With r2SCAN+rVV10, we obtain for potassium sodium arsenide (K2NaAs) in P6_3/mmc an E_f of -0.52 eV/atom.
With r2SCAN meta-GGA, we obtain for SrSmCrRuO6 in P2_1 an E_f of -2.59 eV/atom.
Calculations on LaScSiO5 in P-1 with r2SCAN meta-GGA yield an E_f of -3.58 eV/atom.
With r2SCAN meta-GGA, we obtain for chalcopyrite MgSiN2 in I-42d an E_f of -1.34 eV/atom.
With r2SCAN meta-GGA, we obtain for titanium manganese germanide (Ti6MnGe) in P-4m2 an E_f of -0.24 eV/atom.
Calculations on copper mercury tin selenide (Cu2Hg2SnSe5) in C222_1 with r2SCAN+rVV10 yield an E_f of -0.29 eV/atom.
With r2SCAN meta-GGA, we obtain for radium zirconium fluoride (RaZrF6) in Fm-3m an E_f of -4.06 eV/atom.
With r2SCAN meta-GGA, we obtain for Cr5C2Se in Cmmm an E_f of 0.03 eV/atom.
With r2SCAN+U, we obtain for Cu2Au2TiO4 in P-1 an E_f of -1.38 eV/atom.
With r2SCAN meta-GGA, we obtain for MgZn3S4 in R3m an E_f of -1.10 eV/atom.
In experiments on YF3 (Pnma), the formation enthalpy is -1718.8 kJ/mol (298 K). With r2SCAN+rVV10, we obtain for yttrium fluoride (YF3) in P6_3/m (nonmagnetic calculation) an E_f of -4.51 eV/atom.
Calculations on Mn3SiO8 in P-3m1 with r2SCAN meta-GGA yield an E_f of -2.09 eV/atom.
With r2SCAN+U+rVV10, we obtain for thallium titanium oxide (Tl2Ti2O7) in Fd-3m an E_f of -2.14 eV/atom.
With r2SCAN meta-GGA, we obtain for lanthanum yttrium iron silicide (LaYFe2Si4) in Amm2 an E_f of -0.58 eV/atom.
With r2SCAN meta-GGA, we obtain for platinum germanide (Pt4Ge5) in P2_1/m an E_f of -0.43 eV/atom.
With r2SCAN meta-GGA, we obtain for NbSiO4 in C2 an E_f of -2.87 eV/atom.
With r2SCAN meta-GGA, we obtain for Pb7C2 in P21/m an E_f of 0.03 eV/atom.
Calculations on rubidium iron oxide (RbFe3O5) in Fm-3 with r2SCAN+U yield an E_f of -1.59 eV/atom.
Calculations on aluminum tantalum nitride (AlTa3N6) in R-3 with r2SCAN+rVV10 yield an E_f of -1.35 eV/atom.
Calculations on Ge2ON2 in Pnma with r2SCAN meta-GGA yield an E_f of -0.14 eV/atom.
Experiment gives CrF3 (R-3c) a formation enthalpy of -2.875 eV/atom (298 K). Calculations on chromium fluoride (CrF3) in Imma with r2SCAN+U yield an E_f of -3.03 eV/atom.
Calculations on cesium mercury sulfide (Cs2HgS2) in Cmmm with r2SCAN+rVV10 yield an E_f of -1.01 eV/atom.
With r2SCAN+U+rVV10, we obtain for Fe14O19(OH)4 in C2 an E_f of -1.58 eV/atom.
With r2SCAN+rVV10, we obtain for thallium molybdenum selenide (Tl2MoSe4) in Pnma an E_f of -0.44 eV/atom.